Calculated properties

When a Sc4RhPd2Ag(10-10) slab (R-3m) (5.3 Å slab) is calculated with r²SCAN, the surface energy is 1.44 J/m2.
We ran mBEEF on RbCrSe2 (R-3m) and found that its mean electron effective mass is 0.46 m_e.
When In4Al2P3Sb2As (R3) is calculated with r²SCAN (remark: doubtful: the gap is so narrow that the bands may be inverted), the mean electron effective mass is 0.09 m_e.
We ran SG4 on a Zr2IrZn(010) slab (P21/m) (8.6 Å slab) and found that its work function is 3.85 eV.
We ran optPBE-vdW on Y5Ir2O12 (C2/m) and found that its density of states within about 0.4 eV of the Fermi level is 0.400 states/eV per atom, its spin polarisation near the Fermi level is -4.02 % and its largest spin moment on one atom is 0.181 μB.
We ran GGA-PBEsol on the neutral tin self-interstitial (Sn_{i}) in Sr3Zn2Sn2 (Immm) (35-atom host supercell) and found that its density of states within about 0.4 eV of the Fermi level is 0.481 states/eV per atom.
We ran PET-MAD-S 1.6 (machine-learned potential) on a bismuth dopant on a silicon site (BiSi) (site 2 of 2) in AuSiAs (P1) (sublattice concentration 1/12) and found that its substitution energy is 0.84 eV.
We ran MACE-MPA-0 (machine-learned potential) on a neutral chromium-on-titanium antisite (CrTi) in Hf2TiCrN4 (I-4m2) (32-atom simulation cell, with respect to the elemental phases) and found that its formation energy is 2.62 eV.